Li11Rh7Pt4Ga22 [C2/m]
functional: r²SCAN
density: 8.52 g/cm³
energy above competing phases: 18 meV/atom
cohesive energy: 3.80 eV/atom
states at Fermi level: 0.35 per eV per atom

monoclinic BiTlO2 [P2/c, No. 13]
functional: r²SCAN
formation energy: -1.05 eV per atom

1T-ZrTe2
functional: optB86b-vdW
volume: 29.7 Å³ per atom

tetragonal Pt3LuB [P4mm, No. 99]
functional: r²SCAN
net magnetic moment: 0.00 μB per atom